Simulation summary

crystal, case, method, remark, result
oxidation of the Si–Ge bond in the SiGe cluster model SiF3-Ge(SiH3)3 by H2O2 in aqueous solution, "3 further explicit waters, etchant at 1 mol/L, multistep oxidation", PBE0-D3(BJ)/SMD//B3LYP-D4, this method missed its lab check; ωB97M-V's barriers for Ge and SiGe are far above those from measured etch rates, Gibbs energy of activation at 25 °C taken as the largest increase from the reactants or any preceding minimum 44.0 kJ mol⁻¹; per-bond log10 TST rate (rate in s⁻¹) for 1 M etchant at T = 25 °C 5.1
α-Ga2O3 (R-3c) with Nb/(Nb+Ga) = 6.25% (2.6×10²¹ cm⁻³), "periodic array of neutral dopants, at the undoped r2SCAN lattice, no spin-orbit coupling", LAK on r²SCAN geometries, not checked against measurements, average energy above E_V of the second-lowest minority-spin Nb d-derived level in the CB 6.75 eV; lower edge of the second-lowest minority-spin Nb d band in the conduction band relative to the VBM 6.50 eV; top of the second-lowest minority-spin Nb d level in the conduction band above the valence band edge 7.06 eV; occupancy of the second-lowest spin-minority Nb d band inside the conduction band 0.0 %; Nb character of the second-lowest minority-spin Nb-d level in the CB 65 %